tetragonal Sn2Ta (I4/mcm), neutral antisite Ta on the Sn sublattice (TaSn), 24-atom cell by HSEsol → DOS within ~0.4 eV of EF 0.367 states/eV per atom
hexagonal Ag3Pt (P-6m2), Ni atom occupying a Pt lattice site (NiPt), 1 in 9 by r2SCAN+rVV10 → DOS within ~0.4 eV of EF 0.352 states/eV per atom
trigonal Al3Cu2PdZr3 (P31m), neutral antisite Cu on the Al sublattice (CuAl), 27-atom cell by r2SCAN → DOS within ~0.4 eV of EF 0.613 states/eV per atom
monoclinic GaMg2Y3 (C2/m) by r2SCAN+SOC → DOS within ~0.4 eV of EF 0.771 states/eV per atom
Ga3N2As (P3m1) by r2SCAN → DOS within ~0.4 eV of EF 0.082 states/eV per atom
tetragonal Ag6SbSn (P4/mmm) by AM05 → DOS within ~0.4 eV of EF 0.280 states/eV per atom
trigonal C3Ta2Ti (P-3m1) by SCAN+rVV10 → DOS within ~0.4 eV of EF 0.295 states/eV per atom
monoclinic Al4Co2CuRu (C2/m) by TASK → DOS within ~0.4 eV of EF 0.327 states/eV per atom
SnGe11 (R3), neutral Ge vacancy (site 4 of 7), 48-atom cell by r2SCAN+SOC → DOS within ~0.4 eV of EF 0.151 states/eV per atom
triclinic N2Zr5 (P-1), neutral missing Zr atom (VZr) (site 1 of 3), 28-atom cell by LDA → DOS within ~0.4 eV of EF 0.806 states/eV per atom
HfAs (R3m), neutral Hf vacancy (site 1 of 2), 28-atom cell by rSCAN → DOS within ~0.4 eV of EF 0.377 states/eV per atom
cubic FeV3 (Pm-3n), Co atom occupying a Fe lattice site (Co_Fe), 1 in 8 by PBEsol → DOS within ~0.4 eV of EF 0.845 states/eV per atom
tI32-BaGe3 by MS-PBEl → DOS within ~0.4 eV of EF 0.428 states/eV per atom
Co2PdSe4 (C2/m) by SCAN → DOS within ~0.4 eV of EF 0.434 states/eV per atom
Mg2Si (Pnma), Ga substituting for Si, 1 in 16 by r2SCAN → DOS within ~0.4 eV of EF 0.206 states/eV per atom
HfTi2C3 (I4/mmm), neutral Hf vacancy, 30-atom cell by PBEsol → DOS within ~0.4 eV of EF 0.260 states/eV per atom
triclinic Au8Ga2Mg (P-1) by HSE06 → DOS within ~0.4 eV of EF 0.215 states/eV per atom
trigonal Al2NTi6 (P-3m1) by HSE06 → DOS within ~0.4 eV of EF 0.623 states/eV per atom
Ca4Al3Si (Pmm2), neutral Ca vacancy (next to 3 Al and 4 Si), 32-atom cell by LDA → DOS within ~0.4 eV of EF 0.644 states/eV per atom
tetragonal Cu2In2NiPdZr2 (P-4m2) by HSE06 → DOS within ~0.4 eV of EF 0.307 states/eV per atom
trigonal AsSb4Te7 (P-3m1), P atom occupying an As lattice site (PAs), 1 in 4 by HSE06+D3(BJ) → DOS within ~0.4 eV of EF 0.323 states/eV per atom
orthorhombic CaIrO3 (calcium iridate) (Cmcm) by PBEsol → DOS within ~0.4 eV of EF 0.531 states/eV per atom
trigonal Mo5N8V3 (P-3m1), neutral antisite vanadium on the Mo sublattice (site 2 of 3), 32-atom cell by r2SCAN+SOC → DOS within ~0.4 eV of EF 0.480 states/eV per atom
trigonal NScZr (P3m1) by HISS → DOS within ~0.4 eV of EF 0.477 states/eV per atom